## cobalt ditelluride [P-3m1, No. 164], 2D sheet, 3 layers
LDA results
average DOS within approximately ±0.2 eV of the Fermi level: 0.576 states/eV per atom

## Bi2Te3 [R-3m], neutral Bi-on-Te antisite (6-fold site), 35-atom cell, Te-rich
SevenNet-0+D3(BJ) (machine-learned potential) results
defect formation energy: 1.37 eV

## Zr2GeSiO8 [I-4, No. 82]
GGA-PBEsol results
atomic volume: 10.1 Å^3/atom

## gallium phosphate (110) surface [C222_1, No. 20], 4.8 Å film
LDA results
avg. NN distance r_NN: 1.588 angstrom
geometric slab thickness excluding atomic radii: 2.439 angstrom
shortest interatomic distance: 1.532 angstrom

## LiFeAs [P4/nmm], (100) surface, 7.5 Å film
GGA-PBEsol results
remark: doubtful
average DOS within approximately ±0.2 eV of the Fermi level: 1.084 states/eV per atom

## Ba2Sr2Zr2SnPbO12 [P-4m2]
SCAN results
remark: doubtful: it includes the strain energy of another functional's geometry
enthalpy of mixing ΔH_mix from the P42/mmc end members BaSrZrSnO6 and BaSrZrPbO6: 1.338 meV atom⁻¹

## Ni2Ge3 [P-3m1], (10-10) surface, 3.5 Å film
GGA-PBE results
work function Φ: 4.64 eV

## Bi3SbS6, Sn substituting for Bi (site 2 of 3) in a sheet, 1 in 6
GGA-PBEsol results
remark: doubtful: the moment doesn't fit the electron count, so bands are partly filled on this k-mesh
total spin magnetic moment of the cell: 0.778 Bohr magnetons
largest atomic spin magnetic moment: 0.168 Bohr magnetons

## BaSeS3 (100) surface [P2_1/m, No. 11], 21.7 Å film
HSE06@PBE results
electron affinity (EA): 3.39 eV

## YScN2 (110) surface [P4/mmm, No. 123], 9.5 Å film
GGA-PBE results
ionisation energy: 3.15 eV

## NaCl-type neodymium nitride
LDA results
net magnetization: 1.49 Bohr magnetons per atom
expt.: saturation moment per atom = 1.55 μB (NaCl type, 0 K)

## W2MoS5Se [Cm, No. 8], 2D sheet, 2 layers
PBE+D3(BJ) results
remark: doubtful
ionisation energy: 5.44 eV